Relaxed structures from a DFT study of Cr on Si's site at the threading edge (a-type) dislocation in SiC (P63mc)

They can include metastable forms and reference structures, such as a clean host or a free molecule. Learned potentials proposed many of the starting structures, and made any amorphous part.

The defect in the dipole's cell (C240CrSi239, charge -2, net moment 2 μB), relaxed in r2SCAN:
480
Lattice="13.9724 -16.1839 0.0157 16.7774 16.1839 -0.0009 0 0 10.0766" pbc="T T T"
Si 21.332 -8.537 0.016
Si 19.749 -5.739 0.029
Si 22.865 -5.722 0.029
Si 3.001 -3.275 0.003
Si 8.899 -3.329 0.007
Si 18.035 -3.045 0.016
Si 24.542 -3.03 0.036
Si 26.487 -0.394 0.03
Si 29.589 -0.439 0.015
Si 4.052 2.107 0.01
Si 7.654 2.099 0.021
Si 12.03 10.417 0.002
Si 16.801 13.044 0.001
Si 13.728 13.085 0.004
Si 21.28 -2.881 0.1
Si 4.8 -0.777 0.075
Si 7.106 -0.802 0.108
Si 19.174 -0.26 0.09
Si 23.307 -0.276 0.109
C 5.951 -3.478 1.847
C 16.864 2.392 1.847
C 22.638 2.545 1.832
C 19.738 2.587 1.809
C 14.85 -13.967 1.9
C 13.501 -11.273 1.897
C 16.63 -11.317 1.908
C 10.44 -11.236 1.887
C 9.002 -8.585 1.879
C 12.041 -8.599 1.891
C 15.116 -8.59 1.901
C 18.226 -8.577 1.91
C 21.33 -8.543 1.914
C 7.481 -6.008 1.873
C 10.501 -5.957 1.885
C 13.526 -5.903 1.895
C 16.61 -5.85 1.903
C 19.731 -5.756 1.926
C 22.879 -5.736 1.921
C 8.899 -3.36 1.883
C 3.015 -3.27 1.885
C 11.844 -3.222 1.894
C 14.875 -3.168 1.897
C 17.998 -3.063 1.908
C 24.572 -3.049 1.927
C 7.281 -0.756 1.937
C 4.668 -0.691 1.923
C 1.833 -0.496 1.875
C 10.024 -0.542 1.883
C 12.963 -0.456 1.886
C 15.969 -0.396 1.883
C 26.536 -0.402 1.912
C 29.592 -0.443 1.901
C 18.984 -0.155 1.935
C 23.481 -0.195 1.937
C 4.114 2.091 1.895
C 7.515 2.059 1.903
C 10.784 2.217 1.89
C 13.888 2.297 1.875
C 25.52 2.346 1.883
C 28.525 2.257 1.893
C 5.823 4.812 1.894
C 8.981 4.887 1.901
C 12.106 4.977 1.888
C 15.162 5.034 1.873
C 24.208 5.049 1.87
C 18.158 5.106 1.859
C 21.186 5.143 1.863
C 10.465 7.679 1.896
C 13.56 7.702 1.885
C 16.609 7.716 1.875
C 19.648 7.691 1.87
C 22.724 7.652 1.871
C 21.195 10.213 1.87
C 18.171 10.327 1.879
C 12.041 10.4 1.894
C 15.13 10.378 1.885
C 16.809 13.029 1.887
C 13.748 13.066 1.894
C 21.265 -2.961 1.969
Si 13.211 -14.86 2.527
Si 11.924 -12.158 2.524
Si 15.021 -12.185 2.523
Si 10.504 -9.485 2.522
Si 13.566 -9.492 2.525
Si 16.67 -9.497 2.527
Si 19.789 -9.508 2.528
Si 9 -6.856 2.52
Si 5.944 -6.821 2.517
Si 12.029 -6.833 2.523
Si 15.093 -6.785 2.526
Si 18.207 -6.721 2.533
Si 21.313 -6.667 2.536
Si 4.442 -4.255 2.512
Si 7.45 -4.295 2.513
Si 10.416 -4.207 2.52
Si 13.408 -4.116 2.524
Si 16.505 -4.032 2.528
Si 26.097 -3.983 2.541
Si 5.968 -1.78 2.509
Si 8.719 -1.613 2.52
Si 3.184 -1.51 2.531
Si 11.567 -1.435 2.518
Si 14.558 -1.374 2.516
Si 17.652 -1.264 2.523
Si 24.841 -1.256 2.549
Si 27.99 -1.339 2.535
Si 5.73 0.961 2.466
Si 9.298 1.184 2.502
Si 2.373 1.252 2.504
Si 12.451 1.319 2.508
Si 15.49 1.38 2.502
Si 26.926 1.365 2.526
Si 18.418 1.531 2.483
Si 23.955 1.477 2.515
Si 21.171 1.73 2.512
Si 4.214 3.91 2.5
Si 7.426 3.896 2.499
Si 10.599 4.021 2.507
Si 13.689 4.085 2.506
Si 16.707 4.146 2.497
Si 25.661 4.089 2.518
Si 22.669 4.239 2.51
Si 19.687 4.274 2.499
Si 8.927 6.729 2.516
Si 12.031 6.783 2.514
Si 15.099 6.806 2.51
Si 18.127 6.833 2.508
Si 21.18 6.844 2.513
Si 24.237 6.77 2.515
Si 19.659 9.41 2.515
Si 10.457 9.516 2.521
Si 13.572 9.492 2.517
Si 16.631 9.468 2.515
Si 18.257 12.075 2.519
Si 15.24 12.15 2.519
Si 17.057 14.804 2.516
Si 19.717 -3.848 2.55
Si 22.866 -3.849 2.554
Cr 21.008 -0.663 3.166
C 5.952 -1.868 4.326
C 21.14 1.599 4.297
C 13.264 -14.866 4.428
C 11.945 -12.167 4.42
C 15.037 -12.189 4.424
C 10.507 -9.497 4.413
C 13.571 -9.501 4.421
C 16.674 -9.5 4.43
C 19.79 -9.523 4.438
C 8.998 -6.872 4.403
C 5.94 -6.833 4.398
C 12.023 -6.848 4.415
C 15.083 -6.797 4.427
C 18.205 -6.726 4.442
C 21.318 -6.687 4.447
C 4.438 -4.283 4.385
C 7.45 -4.327 4.389
C 10.409 -4.236 4.403
C 13.381 -4.136 4.418
C 16.476 -4.054 4.433
C 26.152 -4.013 4.444
C 8.745 -1.692 4.4
C 3.229 -1.531 4.406
C 11.52 -1.464 4.413
C 14.492 -1.4 4.411
C 28.064 -1.358 4.43
C 17.535 -1.303 4.405
C 24.995 -1.308 4.439
C 5.662 1.046 4.413
C 9.265 1.179 4.419
C 2.411 1.256 4.416
C 12.388 1.307 4.413
C 15.417 1.361 4.402
C 24.006 1.433 4.412
C 26.985 1.352 4.423
C 18.328 1.536 4.372
C 4.216 3.919 4.411
C 7.415 3.869 4.414
C 10.583 4.007 4.412
C 13.666 4.069 4.407
C 16.683 4.138 4.395
C 25.672 4.07 4.413
C 19.676 4.249 4.379
C 22.668 4.195 4.39
C 8.922 6.71 4.421
C 12.03 6.765 4.415
C 15.095 6.796 4.405
C 18.124 6.823 4.393
C 21.178 6.83 4.391
C 24.234 6.756 4.4
C 19.658 9.397 4.394
C 10.479 9.482 4.427
C 13.589 9.476 4.416
C 16.642 9.459 4.403
C 15.276 12.136 4.412
C 18.28 12.064 4.399
C 17.115 14.787 4.412
C 22.973 -3.952 4.465
C 19.708 -3.845 4.466
C 22.014 -1.274 4.581
Si 18.969 -0.191 4.886
Si 14.876 -13.973 5.047
Si 10.442 -11.259 5.043
Si 13.51 -11.283 5.043
Si 16.635 -11.317 5.041
Si 8.996 -8.606 5.039
Si 12.039 -8.613 5.042
Si 15.116 -8.596 5.044
Si 18.232 -8.573 5.049
Si 7.475 -6.032 5.039
Si 10.493 -5.979 5.041
Si 13.516 -5.915 5.043
Si 16.604 -5.853 5.049
Si 5.948 -3.523 5.044
Si 8.89 -3.417 5.046
Si 3.04 -3.286 5.032
Si 11.819 -3.24 5.04
Si 14.848 -3.176 5.039
Si 17.979 -3.053 5.05
Si 4.785 -0.707 4.999
Si 12.906 -0.475 5.04
Si 15.921 -0.419 5.029
Si 7.509 2.02 5.037
Si 4.11 2.107 5.021
Si 10.761 2.208 5.034
Si 28.551 2.24 5.048
Si 13.857 2.273 5.031
Si 25.528 2.295 5.05
Si 16.831 2.364 5.029
Si 22.597 2.421 5.004
Si 19.736 2.493 4.995
Si 5.821 4.806 5.031
Si 8.974 4.869 5.027
Si 12.099 4.961 5.029
Si 15.155 5.016 5.027
Si 24.197 5.011 5.034
Si 18.158 5.077 5.022
Si 21.18 5.096 5.017
Si 22.716 7.63 5.033
Si 10.469 7.664 5.035
Si 13.564 7.689 5.033
Si 16.613 7.701 5.03
Si 19.648 7.671 5.029
Si 21.192 10.195 5.035
Si 18.181 10.316 5.032
Si 12.059 10.384 5.04
Si 15.145 10.368 5.036
Si 16.843 13.019 5.036
Si 13.788 13.058 5.038
Si 21.33 -8.543 5.051
Si 22.901 -5.76 5.059
Si 19.749 -5.728 5.057
Si 24.631 -3.072 5.062
Si 21.433 -2.953 5.096
Si 7.258 -1.012 5.093
Si 9.96 -0.561 5.06
Si 1.909 -0.506 5.056
Si 29.652 -0.455 5.055
Si 26.6 -0.422 5.051
Si 23.546 -0.329 5.058
C 18.956 -0.327 6.833
C 14.869 -13.968 6.942
C 13.506 -11.27 6.934
C 16.629 -11.31 6.936
C 10.444 -11.242 6.928
C 9.005 -8.577 6.919
C 12.04 -8.594 6.929
C 15.115 -8.588 6.938
C 18.233 -8.58 6.948
C 7.482 -5.998 6.913
C 10.492 -5.944 6.923
C 13.518 -5.898 6.933
C 16.609 -5.852 6.946
C 5.949 -3.5 6.905
C 3.035 -3.282 6.902
C 8.866 -3.348 6.912
C 11.811 -3.217 6.924
C 14.855 -3.167 6.932
C 5.127 -0.786 6.873
C 6.768 -0.809 6.888
C 2.034 -0.51 6.938
C 9.804 -0.547 6.938
C 12.87 -0.466 6.928
C 15.912 -0.418 6.919
C 26.609 -0.413 6.945
C 29.681 -0.45 6.944
C 23.586 -0.322 6.947
C 4.109 2.112 6.925
C 7.589 2.089 6.934
C 10.8 2.229 6.93
C 13.881 2.289 6.922
C 16.874 2.348 6.913
C 25.532 2.309 6.933
C 28.548 2.25 6.937
C 22.635 2.54 6.874
C 19.757 2.56 6.869
C 5.832 4.795 6.932
C 8.997 4.9 6.923
C 12.113 4.983 6.922
C 15.169 5.026 6.915
C 18.164 5.108 6.9
C 24.21 5.058 6.911
C 21.184 5.168 6.886
C 10.469 7.682 6.932
C 13.566 7.703 6.924
C 16.613 7.721 6.913
C 19.646 7.706 6.905
C 22.723 7.669 6.909
C 21.193 10.221 6.909
C 18.178 10.335 6.912
C 12.048 10.399 6.936
C 15.141 10.384 6.924
C 16.841 13.032 6.92
C 13.773 13.069 6.93
C 21.332 -8.55 6.951
C 19.746 -5.748 6.959
C 22.875 -5.737 6.964
C 17.993 -3.074 6.951
C 24.59 -3.058 6.965
C 21.3 -2.89 6.997
Si 4.573 -2.495 7.543
Si 17.338 0.564 7.532
Si 20.124 0.864 7.522
Si 15.336 3.243 7.55
Si 24.131 3.321 7.545
Si 18.266 3.367 7.532
Si 21.199 3.465 7.528
Si 16.648 5.964 7.546
Si 19.662 5.983 7.545
Si 18.141 8.588 7.55
Si 16.522 -13.111 7.569
Si 13.357 -13.049 7.568
Si 11.991 -10.367 7.563
Si 15.083 -10.389 7.565
Si 18.229 -10.43 7.568
Si 8.965 -10.314 7.559
Si 7.487 -7.715 7.558
Si 10.521 -7.701 7.561
Si 13.567 -7.688 7.564
Si 16.661 -7.669 7.568
Si 19.774 -7.607 7.574
Si 22.875 -7.581 7.579
Si 5.952 -5.185 7.56
Si 8.96 -5.094 7.564
Si 11.967 -5.002 7.561
Si 15.023 -4.963 7.564
Si 18.132 -4.882 7.571
Si 24.477 -4.856 7.582
Si 21.302 -4.768 7.602
Si 7.337 -2.545 7.567
Si 10.244 -2.328 7.561
Si 13.258 -2.255 7.558
Si 16.332 -2.2 7.56
Si 26.243 -2.184 7.58
Si 19.508 -2.058 7.561
Si 23.06 -2.065 7.605
Si 3.753 0.339 7.565
Si 8.089 0.336 7.583
Si 0.557 0.445 7.561
Si 11.24 0.451 7.564
Si 14.309 0.507 7.556
Si 25.168 0.545 7.592
Si 28.207 0.48 7.575
Si 22.345 0.847 7.554
Si 5.842 2.927 7.568
Si 9.133 3.093 7.555
Si 12.29 3.19 7.553
Si 27.076 3.176 7.568
Si 7.391 5.778 7.554
Si 10.525 5.864 7.553
Si 13.621 5.914 7.551
Si 22.714 5.951 7.551
Si 21.186 8.506 7.552
Si 12.018 8.601 7.557
Si 15.097 8.611 7.553
Si 19.722 11.156 7.553
Si 13.625 11.289 7.558
Si 16.697 11.262 7.554
Si 18.416 13.9 7.554
Si 15.371 13.961 7.556
C 8.959 -10.302 9.441
C 7.492 -7.694 9.438
C 10.524 -7.69 9.449
C 5.957 -5.152 9.431
C 8.977 -5.075 9.447
C 4.516 -2.481 9.426
C 7.394 -2.503 9.434
C 3.564 0.367 9.433
C 8.282 0.375 9.44
C 11.342 0.475 9.446
C 14.39 0.53 9.446
C 17.455 0.599 9.431
C 20.41 0.885 9.42
C 22.04 0.868 9.435
C 15.369 3.271 9.432
C 24.108 3.338 9.415
C 18.298 3.389 9.398
C 21.206 3.53 9.393
C 13.631 5.93 9.446
C 16.657 5.978 9.432
C 19.664 6.011 9.424
C 22.722 5.978 9.427
C 21.192 8.524 9.434
C 15.094 8.622 9.446
C 18.137 8.601 9.438
C 19.709 11.164 9.442
C 16.682 11.273 9.448
C 18.368 13.912 9.445
C 14.435 -15.724 9.46
C 16.496 -13.103 9.472
C 13.326 -13.035 9.462
C 11.982 -10.354 9.455
C 15.075 -10.382 9.466
C 18.229 -10.436 9.474
C 13.57 -7.677 9.46
C 16.665 -7.666 9.47
C 19.772 -7.608 9.479
C 22.874 -7.581 9.481
C 11.981 -4.985 9.456
C 15.038 -4.951 9.463
C 18.143 -4.876 9.474
C 21.3 -4.775 9.5
C 24.463 -4.847 9.483
C 10.292 -2.304 9.451
C 13.303 -2.238 9.456
C 16.375 -2.186 9.462
C 26.196 -2.177 9.48
C 19.556 -2.052 9.493
C 22.999 -2.067 9.518
C 28.13 0.495 9.466
C 25.04 0.569 9.475
C 5.846 2.883 9.465
C 9.162 3.108 9.463
C 12.324 3.209 9.45
C 27.046 3.196 9.451
C 7.391 5.773 9.462
C 10.534 5.874 9.458
C 12.015 8.61 9.456
C 13.609 11.299 9.455
C 15.326 13.97 9.452
Si 16.944 2.365 10.047
Si 19.82 2.563 10.035
Si 14.816 -13.962 10.086
Si 13.487 -11.262 10.084
Si 16.614 -11.304 10.087
Si 10.424 -11.233 10.08
Si 8.999 -8.569 10.078
Si 12.038 -8.586 10.081
Si 15.115 -8.578 10.084
Si 18.234 -8.572 10.089
Si 7.482 -5.977 10.078
Si 10.503 -5.936 10.08
Si 13.533 -5.882 10.082
Si 16.625 -5.834 10.086
Si 5.948 -3.437 10.062
Si 11.851 -3.196 10.082
Si 14.898 -3.143 10.083
Si 1.9 -0.498 10.068
Si 9.947 -0.522 10.08
Si 12.967 -0.445 10.078
Si 16.032 -0.387 10.076
Si 10.858 2.243 10.075
Si 13.945 2.304 10.067
Si 25.469 2.323 10.083
Si 28.492 2.258 10.085
Si 22.58 2.543 10.054
Si 5.833 4.796 10.071
Si 9.013 4.915 10.077
Si 12.134 4.996 10.071
Si 15.191 5.038 10.064
Si 18.187 5.109 10.059
Si 24.192 5.056 10.07
Si 21.188 5.186 10.069
Si 10.471 7.696 10.076
Si 13.567 7.715 10.071
Si 16.616 7.725 10.069
Si 19.649 7.717 10.07
Si 22.727 7.679 10.072
Si 21.196 10.24 10.074
Si 18.165 10.339 10.074
Si 15.125 10.394 10.074

The defect in the dipole's cell (C240CrSi239, charge -3, net moment 3 μB), relaxed in r2SCAN:
480
Lattice="13.9724 -16.1839 0.0157 16.7774 16.1839 -0.0009 0 0 10.0766" pbc="T T T"
Si 7.482 -5.985 0.006
Si 19.752 -5.716 0.013
Si 3.006 -3.278 0.006
Si 8.902 -3.333 0.01
Si 11.855 -3.196 0.009
Si 14.905 -3.135 0.011
Si 18.042 -3.031 0.018
Si 24.565 -3.043 0.014
Si 21.301 -2.871 0.018
Si 9.947 -0.522 0.007
Si 12.967 -0.441 0.006
Si 16.03 -0.377 0.013
Si 26.501 -0.405 0.016
Si 23.358 -0.294 0.045
Si 4.05 2.112 0.008
Si 7.649 2.101 0.02
Si 19.818 2.541 0.008
Si 22.556 2.512 0.023
Si 24.177 5.035 0.008
Si 21.181 5.166 0.015
Si 19.65 7.706 0.005
Si 22.723 7.666 0.006
Si 16.809 13.04 0
Si 13.742 13.077 -0.002
Si 4.803 -0.777 0.077
Si 7.108 -0.804 0.111
Si 19.152 -0.252 0.133
C 16.828 2.407 1.848
C 14.849 -13.966 1.898
C 10.427 -11.254 1.89
C 13.496 -11.275 1.897
C 16.629 -11.308 1.906
C 8.992 -8.603 1.886
C 12.034 -8.607 1.893
C 15.115 -8.586 1.9
C 18.234 -8.554 1.905
C 21.33 -8.527 1.907
C 7.479 -6.018 1.879
C 10.498 -5.967 1.889
C 13.526 -5.905 1.897
C 16.614 -5.839 1.901
C 19.76 -5.701 1.912
C 22.888 -5.721 1.906
C 5.954 -3.481 1.851
C 8.9 -3.367 1.886
C 3.021 -3.273 1.888
C 11.844 -3.226 1.897
C 14.877 -3.165 1.901
C 24.624 -3.077 1.906
C 18.004 -3.047 1.908
C 21.371 -2.836 1.904
C 7.283 -0.762 1.938
C 4.671 -0.689 1.926
C 1.839 -0.497 1.874
C 10.018 -0.544 1.885
C 12.943 -0.454 1.889
C 15.922 -0.387 1.888
C 26.569 -0.416 1.901
C 29.605 -0.447 1.897
C 23.546 -0.319 1.901
C 4.109 2.097 1.894
C 7.503 2.059 1.903
C 10.769 2.219 1.891
C 28.521 2.249 1.892
C 13.867 2.303 1.879
C 25.506 2.306 1.882
C 19.756 2.517 1.855
C 22.583 2.459 1.882
C 5.818 4.822 1.891
C 8.972 4.894 1.898
C 12.096 4.981 1.888
C 15.152 5.039 1.879
C 24.185 5.013 1.883
C 18.164 5.085 1.877
C 21.18 5.112 1.883
C 22.719 7.635 1.881
C 10.463 7.685 1.891
C 13.56 7.7 1.886
C 16.613 7.707 1.883
C 19.651 7.678 1.881
C 21.198 10.206 1.877
C 18.178 10.321 1.884
C 12.056 10.388 1.887
C 15.14 10.371 1.885
C 16.821 13.025 1.887
C 13.77 13.058 1.888
C 18.856 -0.139 1.953
Si 13.211 -14.862 2.526
Si 11.916 -12.165 2.524
Si 15.018 -12.181 2.522
Si 10.495 -9.498 2.525
Si 13.565 -9.493 2.525
Si 16.673 -9.483 2.524
Si 19.789 -9.493 2.523
Si 8.997 -6.87 2.525
Si 5.944 -6.836 2.524
Si 12.029 -6.838 2.525
Si 15.098 -6.777 2.526
Si 18.218 -6.685 2.527
Si 21.32 -6.646 2.529
Si 4.447 -4.262 2.516
Si 7.452 -4.303 2.517
Si 10.419 -4.214 2.523
Si 13.414 -4.113 2.527
Si 16.515 -4.016 2.537
Si 26.13 -4.005 2.533
Si 22.937 -3.856 2.542
Si 19.72 -3.772 2.545
Si 5.969 -1.781 2.511
Si 8.72 -1.62 2.522
Si 3.188 -1.511 2.533
Si 11.562 -1.436 2.522
Si 14.543 -1.367 2.527
Si 24.934 -1.3 2.537
Si 28.015 -1.349 2.531
Si 5.722 0.968 2.468
Si 9.29 1.182 2.504
Si 2.372 1.254 2.503
Si 12.44 1.321 2.513
Si 15.472 1.386 2.514
Si 23.938 1.441 2.523
Si 26.925 1.351 2.527
Si 18.368 1.537 2.514
Si 4.211 3.918 2.498
Si 7.42 3.901 2.498
Si 10.591 4.023 2.508
Si 13.681 4.087 2.511
Si 16.695 4.144 2.51
Si 25.641 4.063 2.522
Si 19.69 4.218 2.527
Si 22.642 4.17 2.531
Si 8.924 6.737 2.513
Si 24.224 6.74 2.524
Si 12.03 6.783 2.514
Si 15.098 6.802 2.516
Si 18.131 6.813 2.52
Si 21.177 6.816 2.527
Si 19.663 9.397 2.522
Si 10.466 9.517 2.515
Si 13.582 9.483 2.516
Si 16.639 9.458 2.519
Si 15.255 12.142 2.518
Si 18.266 12.069 2.521
Si 17.067 14.801 2.515
Si 17.608 -1.241 2.567
Si 21.782 -0.909 2.604
Si 21.124 1.461 2.573
C 5.956 -1.866 4.329
C 13.255 -14.867 4.426
C 11.937 -12.173 4.42
C 15.034 -12.187 4.422
C 10.503 -9.507 4.416
C 13.571 -9.502 4.421
C 16.676 -9.49 4.427
C 19.79 -9.513 4.433
C 8.999 -6.881 4.409
C 12.026 -6.852 4.417
C 5.943 -6.838 4.405
C 15.089 -6.791 4.427
C 18.216 -6.706 4.434
C 21.325 -6.673 4.436
C 4.442 -4.285 4.389
C 7.454 -4.331 4.394
C 10.415 -4.242 4.407
C 13.389 -4.131 4.422
C 16.492 -4.039 4.438
C 26.162 -4.012 4.435
C 22.98 -3.938 4.449
C 19.729 -3.81 4.448
C 8.753 -1.699 4.402
C 3.232 -1.531 4.408
C 11.528 -1.463 4.418
C 14.513 -1.384 4.422
C 28.054 -1.358 4.426
C 17.575 -1.273 4.416
C 24.953 -1.304 4.43
C 21.801 -1.182 4.436
C 5.651 1.052 4.413
C 9.255 1.177 4.421
C 2.406 1.257 4.415
C 12.375 1.31 4.417
C 26.964 1.344 4.422
C 15.397 1.374 4.412
C 23.952 1.415 4.412
C 18.286 1.607 4.365
C 21.051 1.583 4.415
C 4.212 3.926 4.409
C 7.409 3.872 4.413
C 10.573 4.01 4.413
C 13.654 4.075 4.411
C 25.656 4.052 4.416
C 16.661 4.159 4.407
C 22.649 4.179 4.409
C 19.657 4.287 4.402
C 8.919 6.716 4.416
C 24.229 6.741 4.41
C 12.026 6.769 4.414
C 15.088 6.804 4.41
C 18.116 6.834 4.404
C 21.178 6.83 4.404
C 19.662 9.396 4.401
C 10.483 9.486 4.42
C 13.592 9.478 4.414
C 16.643 9.463 4.407
C 15.282 12.137 4.411
C 18.285 12.063 4.402
C 17.114 14.787 4.412
Cr 19.432 -0.123 4.719
Si 14.87 -13.972 5.045
Si 10.427 -11.272 5.044
Si 13.503 -11.284 5.042
Si 16.633 -11.31 5.038
Si 8.99 -8.617 5.044
Si 12.035 -8.618 5.044
Si 15.116 -8.589 5.043
Si 18.235 -8.556 5.043
Si 21.331 -8.531 5.044
Si 7.477 -6.038 5.044
Si 10.495 -5.985 5.044
Si 13.521 -5.91 5.044
Si 16.611 -5.832 5.047
Si 19.76 -5.695 5.041
Si 22.907 -5.746 5.047
Si 5.952 -3.526 5.047
Si 8.896 -3.424 5.049
Si 3.045 -3.288 5.035
Si 11.826 -3.24 5.042
Si 14.863 -3.159 5.04
Si 24.634 -3.071 5.049
Si 17.994 -2.979 5.049
Si 21.422 -2.879 5.049
Si 4.789 -0.702 5
Si 12.924 -0.472 5.044
Si 15.989 -0.407 5.028
Si 26.573 -0.428 5.045
Si 23.42 -0.347 5.024
Si 7.503 2.019 5.037
Si 4.105 2.112 5.019
Si 10.756 2.208 5.036
Si 28.535 2.234 5.046
Si 13.851 2.274 5.036
Si 25.487 2.274 5.046
Si 16.818 2.375 5.038
Si 22.522 2.402 5.029
Si 19.682 2.532 5.028
Si 5.818 4.814 5.028
Si 8.969 4.873 5.025
Si 12.094 4.962 5.03
Si 15.144 5.023 5.034
Si 24.176 4.991 5.043
Si 18.141 5.087 5.035
Si 21.168 5.093 5.034
Si 22.714 7.621 5.042
Si 10.469 7.668 5.031
Si 13.562 7.691 5.034
Si 16.609 7.704 5.036
Si 19.647 7.666 5.038
Si 21.195 10.19 5.041
Si 18.185 10.313 5.036
Si 12.065 10.386 5.035
Si 15.149 10.368 5.036
Si 16.848 13.018 5.036
Si 13.794 13.056 5.034
Si 7.269 -1.022 5.098
Si 9.968 -0.563 5.062
Si 1.91 -0.506 5.055
Si 29.647 -0.457 5.053
C 14.863 -13.967 6.94
C 10.434 -11.252 6.93
C 13.5 -11.272 6.933
C 16.626 -11.305 6.934
C 9.001 -8.585 6.925
C 12.037 -8.599 6.931
C 15.113 -8.585 6.937
C 18.233 -8.568 6.942
C 21.331 -8.539 6.944
C 7.483 -6.004 6.919
C 10.493 -5.949 6.927
C 13.519 -5.897 6.935
C 16.612 -5.845 6.944
C 19.752 -5.728 6.944
C 5.952 -3.502 6.909
C 8.869 -3.352 6.916
C 3.039 -3.284 6.905
C 11.814 -3.218 6.928
C 14.86 -3.161 6.935
C 24.603 -3.063 6.949
C 5.13 -0.786 6.875
C 6.771 -0.81 6.889
C 2.035 -0.51 6.938
C 9.805 -0.547 6.94
C 12.871 -0.462 6.932
C 29.679 -0.452 6.941
C 15.914 -0.41 6.924
C 26.6 -0.421 6.936
C 18.961 -0.329 6.875
C 23.548 -0.338 6.917
C 4.105 2.115 6.923
C 7.583 2.092 6.934
C 10.791 2.231 6.932
C 28.538 2.245 6.935
C 13.869 2.294 6.927
C 25.512 2.297 6.931
C 16.861 2.355 6.927
C 22.619 2.532 6.9
C 19.734 2.574 6.909
C 5.828 4.802 6.929
C 8.991 4.905 6.921
C 12.105 4.987 6.923
C 15.159 5.032 6.922
C 24.201 5.045 6.923
C 18.153 5.112 6.917
C 21.179 5.162 6.906
C 10.467 7.686 6.927
C 13.564 7.705 6.925
C 16.611 7.723 6.921
C 19.645 7.702 6.915
C 22.722 7.662 6.919
C 21.195 10.217 6.915
C 18.181 10.333 6.917
C 12.055 10.398 6.93
C 15.145 10.383 6.924
C 16.847 13.03 6.92
C 13.78 13.066 6.925
C 22.882 -5.731 6.951
C 17.999 -3.065 6.952
C 21.323 -2.871 6.963
Si 4.577 -2.496 7.546
Si 17.367 0.554 7.521
Si 20.1 0.865 7.546
Si 7.388 5.787 7.55
Si 13.349 -13.051 7.565
Si 16.518 -13.107 7.566
Si 11.982 -10.372 7.564
Si 15.078 -10.386 7.563
Si 18.227 -10.419 7.564
Si 8.952 -10.326 7.565
Si 7.484 -7.722 7.565
Si 10.516 -7.708 7.565
Si 13.564 -7.686 7.564
Si 16.66 -7.657 7.564
Si 19.776 -7.588 7.564
Si 22.876 -7.572 7.568
Si 5.954 -5.189 7.564
Si 8.961 -5.099 7.568
Si 11.968 -5.002 7.563
Si 15.026 -4.953 7.563
Si 18.135 -4.861 7.563
Si 24.485 -4.856 7.568
Si 21.312 -4.742 7.569
Si 7.341 -2.548 7.57
Si 10.249 -2.329 7.564
Si 13.265 -2.251 7.56
Si 16.342 -2.184 7.559
Si 26.248 -2.191 7.567
Si 23.064 -2.075 7.572
Si 19.497 -2.012 7.555
Si 3.754 0.34 7.564
Si 8.091 0.337 7.584
Si 0.556 0.444 7.558
Si 11.243 0.452 7.565
Si 14.32 0.509 7.556
Si 25.142 0.529 7.562
Si 28.2 0.475 7.568
Si 22.312 0.835 7.561
Si 5.84 2.933 7.566
Si 9.129 3.096 7.555
Si 12.285 3.191 7.555
Si 15.33 3.243 7.556
Si 27.059 3.165 7.564
Si 24.109 3.306 7.562
Si 18.25 3.367 7.562
Si 21.181 3.456 7.557
Si 10.522 5.867 7.551
Si 13.617 5.914 7.554
Si 22.706 5.94 7.564
Si 16.643 5.962 7.557
Si 19.655 5.976 7.56
Si 21.185 8.499 7.56
Si 12.02 8.6 7.554
Si 15.097 8.609 7.556
Si 18.141 8.583 7.557
Si 19.726 11.152 7.557
Si 13.631 11.287 7.554
Si 16.702 11.259 7.555
Si 18.421 13.898 7.555
Si 15.376 13.958 7.553
C 8.947 -10.315 9.449
C 7.488 -7.702 9.445
C 5.958 -5.155 9.436
C 4.52 -2.482 9.429
C 7.396 -2.506 9.437
C 3.567 0.368 9.433
C 8.278 0.376 9.441
C 11.336 0.478 9.448
C 14.382 0.536 9.447
C 17.447 0.607 9.438
C 15.357 3.276 9.436
C 24.09 3.315 9.437
C 18.296 3.383 9.429
C 21.201 3.513 9.423
C 13.624 5.931 9.448
C 16.655 5.975 9.443
C 19.662 6.003 9.44
C 22.715 5.966 9.441
C 21.192 8.517 9.442
C 15.096 8.618 9.449
C 18.138 8.596 9.445
C 19.713 11.161 9.447
C 16.688 11.27 9.45
C 18.374 13.911 9.446
C 15.335 13.966 9.449
C 14.438 -15.725 9.458
C 16.492 -13.099 9.47
C 13.32 -13.039 9.461
C 11.973 -10.361 9.457
C 15.069 -10.38 9.465
C 18.226 -10.426 9.471
C 10.518 -7.698 9.454
C 13.565 -7.678 9.461
C 16.662 -7.659 9.467
C 19.773 -7.591 9.472
C 22.874 -7.573 9.473
C 8.976 -5.08 9.451
C 11.98 -4.988 9.459
C 15.038 -4.948 9.463
C 18.144 -4.868 9.468
C 24.476 -4.854 9.469
C 21.311 -4.76 9.478
C 10.293 -2.305 9.454
C 13.304 -2.237 9.459
C 16.38 -2.179 9.466
C 26.212 -2.185 9.469
C 19.571 -2.055 9.5
C 23.03 -2.081 9.478
C 28.133 0.488 9.46
C 25.045 0.551 9.457
C 22.042 0.839 9.456
C 20.412 0.872 9.457
C 5.84 2.89 9.464
C 9.152 3.113 9.462
C 12.313 3.214 9.452
C 27.036 3.183 9.451
C 7.386 5.783 9.458
C 10.527 5.879 9.456
C 12.017 8.608 9.452
C 13.617 11.294 9.451
Si 14.814 -13.961 10.084
Si 13.481 -11.264 10.083
Si 16.611 -11.297 10.084
Si 10.413 -11.244 10.082
Si 8.992 -8.582 10.084
Si 12.033 -8.59 10.082
Si 15.113 -8.573 10.082
Si 18.234 -8.557 10.083
Si 21.33 -8.525 10.085
Si 10.502 -5.941 10.083
Si 13.535 -5.88 10.083
Si 16.627 -5.822 10.083
Si 22.872 -5.714 10.086
Si 5.952 -3.44 10.065
Si 1.904 -0.499 10.068
Si 29.595 -0.442 10.087
Si 10.852 2.244 10.076
Si 13.939 2.306 10.071
Si 25.456 2.308 10.08
Si 28.486 2.253 10.083
Si 16.934 2.364 10.06
Si 5.829 4.805 10.068
Si 9.007 4.92 10.074
Si 12.128 4.998 10.072
Si 15.185 5.036 10.071
Si 18.185 5.097 10.08
Si 10.47 7.699 10.071
Si 13.568 7.711 10.072
Si 16.618 7.717 10.077
Si 21.199 10.233 10.08
Si 18.17 10.332 10.078
Si 12.039 10.41 10.071
Si 15.132 10.387 10.075
